Q: What does learned potential, on a structure that it relaxed and DFT didn't give for a (0001) slab of PrPt4B (P6/mmm)?
A: The E_ads(C) (MLIP relaxation and energy) is 2.20 eV, the CH3 adsorption energy from relaxation with a machine-learned potential is 0.12 eV and the ΔE_ads(C) − ΔE_ads(CH3) (MLIP energies, MLIP-relaxed geometry) is 2.07 eV.